Computed values

film of tetragonal SrNb4O6(001) on monoclinic As2Se3(010); r²SCAN+rVV10 with HSE06 band edges (remark: this method failed a lab check: a barrier's change between two metals on one substrate); n-type barrier height 0.833 eV; p-type barrier height 1.13 eV
Fm-3m Ag(110) on P-4m2 InGaP2(100) [zincblende (110)]; r²SCAN+rVV10 with HSE06 band edges (remark: this method failed a lab check: a barrier's change between two metals on one substrate); n-type barrier height 1.10 eV; p-type barrier height 0.681 eV
Cu on a CdZnTe2(110) substrate; r²SCAN with HSE06 band edges (remark: this method failed a lab check: a barrier's change between two contacts on one III–V crystal; this method failed a lab check: a barrier's change between two nitrides or other such compounds on Si or Ge); n-type barrier height 0.495 eV; p-type barrier height 0.981 eV
TaN on a BeTe(110) substrate; r²SCAN with HSE06 band edges (remark: this method failed a lab check: a barrier's change between two contacts on one III–V crystal; this method failed a lab check: a barrier's change between two nitrides or other such compounds on Si or Ge); n-type barrier height 1.99 eV; p-type barrier height 0.417 eV
film of hexagonal Ti(0001) on trigonal CaSb2O6(11-20); r²SCAN+rVV10 with HSE06 band edges (remark: this method failed a lab check: a barrier's change between two metals on one substrate); n-type barrier height 0.316 eV; p-type barrier height 4.49 eV
film of hexagonal VB2(10-11) on trigonal CaMg2Sb2(0001); r²SCAN+rVV10 with HSE06 band edges (remark: this method failed a lab check: a barrier's change between two metals on one substrate); n-type barrier height 0.675 eV; p-type barrier height 0.499 eV
I4/mmm WSi2(110) on I4/m Ga2Te5(100); r²SCAN+rVV10 with HSE06 band edges (remark: this method failed a lab check: a barrier's change between two metals on one substrate); n-type barrier height 1.16 eV; p-type barrier height 0.335 eV
Pmmn Ag3Sn(100) on I41/a SrAu2O4(100); r²SCAN+rVV10 with HSE06 band edges (remark: this method failed a lab check: a barrier's change between two metals on one substrate); n-type barrier height 1.12 eV; p-type barrier height 2.00 eV
Fm-3m VH2(111) on C2/m Zn2V2O7(021); r²SCAN+rVV10 with HSE06 band edges (remark: this method failed a lab check: a barrier's change between two metals on one substrate); n-type barrier height 0.329 eV; p-type barrier height 3.12 eV
film of tetragonal Y2BiO2(001) on rhombohedral CaCO3(10-14); r²SCAN+rVV10 with HSE06 band edges (remark: this method failed a lab check: a barrier's change between two metals on one substrate); n-type barrier height 1.45 eV; p-type barrier height 5.68 eV
I4/mmm TiAl3(001) on R-3m YOF(0001); r²SCAN+rVV10 with HSE06 band edges (remark: this method failed a lab check: a barrier's change between two metals on one substrate); n-type barrier height 1.92 eV; p-type barrier height 4.74 eV
film of hexagonal WN(10-10) on orthorhombic AlO2H(100); r²SCAN+rVV10 with HSE06 band edges (remark: this method failed a lab check: a barrier's change between two metals on one substrate); n-type barrier height 3.12 eV; p-type barrier height 4.73 eV
film of cubic Ca(111) on 4H SiC(10-10); r²SCAN+rVV10 with HSE06 band edges (remark: this method failed a lab check: a barrier's change between two metals on one substrate); n-type barrier height 2.07 eV; p-type barrier height 1.07 eV
film of cubic SrTl(100) on trigonal BaSb2O6(10-11); r²SCAN+rVV10 with HSE06 band edges (remark: this method failed a lab check: a barrier's change between two metals on one substrate); n-type barrier height 0.0724 eV; p-type barrier height 4.79 eV
W on an AlGaAs2(110) substrate; r²SCAN with HSE06 band edges (remark: this method failed a lab check: a barrier's change between two contacts on one III–V crystal; this method failed a lab check: a barrier's change between two nitrides or other such compounds on Si or Ge); n-type barrier height 0.694 eV; p-type barrier height 1.04 eV
Gd3Si5 on an AlGaAs2(110) substrate; r²SCAN with HSE06 band edges (remark: this method failed a lab check: a barrier's change between two contacts on one III–V crystal; this method failed a lab check: a barrier's change between two nitrides or other such compounds on Si or Ge; 4f levels left out); n-type barrier height 0.886 eV; p-type barrier height 0.853 eV
film of ε-Ni3N(0001) on hexagonal BN(0001); r²SCAN+rVV10 with HSE06 band edges (remark: this method failed a lab check: a barrier's change between two metals on one substrate); n-type barrier height 3.16 eV; p-type barrier height 2.35 eV
film of body-centered cubic Nb(110) on cubic CeO2(110); r²SCAN+rVV10 with HSE06 band edges (remark: this method failed a lab check: a barrier's change between two metals on one substrate); n-type barrier height 0.686 eV; p-type barrier height 2.79 eV
Mo3Ge on a SiGe(110) substrate; r²SCAN with HSE06 band edges; n-type barrier height 0.609 eV; p-type barrier height 0.426 eV
R-3m PtCoO2(01-12) on P63/mmc Sc2O2S(0001); r²SCAN+rVV10 with HSE06 band edges (remark: this method failed a lab check: a barrier's change between two metals on one substrate); n-type barrier height 1.43 eV; p-type barrier height 1.81 eV
P41212 Ti5Si4(001) on Fm-3m BaS(100); r²SCAN+rVV10 with HSE06 band edges (remark: this method failed a lab check: a barrier's change between two metals on one substrate); n-type barrier height 0.347 eV; p-type barrier height 2.72 eV
Ag(001) on Cu2O(111) (cuprite structure); r²SCAN+rVV10 with HSE06 band edges; n-type barrier height 0.891 eV
film of B1 NdTe(100) on hexagonal MoTe2(0001); r²SCAN+rVV10 with HSE06 band edges (remark: this method failed a lab check: a barrier's change between two metals on one substrate; 4f levels left out); n-type barrier height 0.346 eV; p-type barrier height 0.863 eV
Co(10-10)/1L-WSe2 contact; r²SCAN+rVV10 with HSE06 band edges (remark: this method failed a lab check: a barrier's change between two contacts, against spectra); n-type barrier height 0.714 eV; p-type barrier height 1.04 eV
film of monoclinic Ni3Sn4(001) on t-ZrO2(100); r²SCAN+rVV10 with HSE06 band edges (remark: this method failed a lab check: a barrier's change between two metals on one substrate); n-type barrier height 1.75 eV; p-type barrier height 3.94 eV
film of tetragonal Mo5Si3(110) on monoclinic NdCuS2(001); r²SCAN+rVV10 with HSE06 band edges (remark: this method failed a lab check: a barrier's change between two metals on one substrate; 4f levels left out); n-type barrier height 0.720 eV; p-type barrier height 1.35 eV
film of trigonal Sb2Te(0001) on trigonal SrZn2As2(0001); r²SCAN+rVV10 with HSE06 band edges (remark: this method failed a lab check: a barrier's change between two metals on one substrate); n-type barrier height 0.993 eV; p-type barrier height 0.0947 eV
Fm-3m Cu(100) on Pa-3 FeS2(100); r²SCAN+rVV10 with HSE06 band edges (remark: this method failed a lab check: a barrier's change between two metals on one substrate); n-type barrier height 0.416 eV; p-type barrier height 1.82 eV
Ca-terminated CaSnO3(010)/Sn(100) interface; r²SCAN+rVV10 with HSE06 band edges; n-type barrier height 0.349 eV
Hf5Si3 on a Ge(110) substrate; r²SCAN with HSE06 band edges; n-type barrier height 0.468 eV; p-type barrier height 0.184 eV
film of hexagonal LiPd(10-10) on tetragonal ZnCN2(110); r²SCAN+rVV10 with HSE06 band edges (remark: this method failed a lab check: a barrier's change between two metals on one substrate); n-type barrier height 2.71 eV; p-type barrier height 2.21 eV
YSb on an InP(110) substrate; r²SCAN with HSE06 band edges (remark: this method failed a lab check: a barrier's change between two contacts on one III–V crystal; this method failed a lab check: a barrier's change between two nitrides or other such compounds on Si or Ge); n-type barrier height -0.0515 eV; p-type barrier height 1.39 eV